First-principles data

AlCo2Ti [Imm2] was studied in PET-OMat-S (machine-learned potential), where its lowest zone-centre optic mode frequency (negative when imaginary) equals 157.9 1/cm. Mo4W2Nb3 [P-3m1] was studied in PET-MAD-S 1.6 (machine-learned potential), where its lowest zone-centre optic mode frequency (negative when imaginary) equals 97.33 1/cm. YLa5Sb6 [C2/m] was studied in PET-OMAD-S (machine-learned potential), where its lowest zone-centre optic mode frequency (negative when imaginary) equals 28.84 1/cm. Ni2PdPt2Fe5 [Pmmm] was studied in EAM (force field), where its lowest zone-centre optic mode frequency (negative when imaginary) equals 35.56 1/cm.